binary-encounter-Bethe (BEB) theory on Hartree-Fock orbitals with an ωB97M-V threshold run on gaseous NiPr2, name: diisopropylaminyl radical (remark: not checked against measurements) finished: electron-impact ionisation rate coefficient for Maxwellian electrons at kT = 2 eV = 2.7e-16 m³/s, electron-impact ionisation rate coefficient for Maxwellian electrons at kT = 3 eV = 2.4e-15 m³/s, electron-impact ionisation rate coefficient for Maxwellian electrons at kT = 5 eV = 1.8e-14 m³/s, electron-impact ionisation rate coefficient for Maxwellian electrons at kT = 10 eV = 1.1e-13 m³/s
binary-encounter-Bethe (BEB) theory on Hartree-Fock orbitals with an ωB97M-V threshold run on gaseous ReF6, name: rhenium hexafluoride (remark: not checked against measurements; Hartree-Fock's electronic state may differ from DFT's) finished: electron-impact ionisation rate coefficient for Maxwellian electrons at kT = 2 eV = 1.4e-17 m³/s, electron-impact ionisation rate coefficient for Maxwellian electrons at kT = 3 eV = 2e-16 m³/s, electron-impact ionisation rate coefficient for Maxwellian electrons at kT = 5 eV = 2.7e-15 m³/s, electron-impact ionisation rate coefficient for Maxwellian electrons at kT = 10 eV = 2.7e-14 m³/s